Ba2CoWO6 [Fm-3m]
functional: r²SCAN, with PBEsol+U's ε∞
low-frequency dielectric constant: 23.5
measured: Ba(Co0.5W0.5)O3 (alloy, Fm-3m): static permittivity = 19 (ceramic, at microwave frequency)

BN [F-43m]
functional: revPBE
low-frequency dielectric constant: 7.0
measured: static permittivity = 7.1 (cubic, 300 K, IR reflectivity)